Calculated properties

1. diamond cubic Si (Fd-3m, #227), interstitial Ti, charge +1, spin 3/2, about Td symmetry, nucleus: Si with 4 Si at 2.35 to 2.36 Å, 4.53 Å from the atom with the most spin, mean of 12 alike: PBEsol on HSE06 geometries Voronoi spin population of the atom 0.012 electrons